Calculated properties

KSrHfBiO6 in F-43m by PBE0 => calculated minimum direct band gap 3.860 eV